Formula	Symmetry	Case	Functional	Remark	Result
IrCu2	I4/mmm	(110) biaxial strain, ε∥ = -1.5%, ε⊥ = 0	AM05	-	computed band gap 0.00 eV
CdSbS2Br	C2/m	+3% uniaxial strain along [100], other dimensions held	GGA-PBEsol	-	energy relative to the unstrained cell 3.446 meV/atom; uniaxial stress, positive in tension 1.485 GPa
HgTl2Te4	I-4	-	LAK	doubtful: it includes the strain energy of another functional's geometry	formation energy -0.05 eV/atom
ordered Ni2Si0.5Ge0.5O4	F-43m	(001) biaxial strain, ε∥ = -4.5%, ε⊥ = 0	GGA-PBE	-	net magnetic moment 0.57 μB/atom
Co3Pt2Ni3	P-4m2	(001) biaxial strain, ε = +1%	EAM (force field)	-	volume 11.7 Å³/atom
LaY3O6	R3	(0001) biaxial strain, ε∥ = -1.5%, ε⊥ = 0	GGA-PBEsol	-	computed band gap 4.27 eV
wurtzite HgTe	-	(11-20) biaxial strain, ε = +1.5%	LDA	-	strain normal to the (11-20) plane -1.535 %
CuZnCl4	P-4m2	(001) biaxial strain, ε = -0.75%	PBE+D3(BJ)	-	net magnetic moment 0.15 μB/atom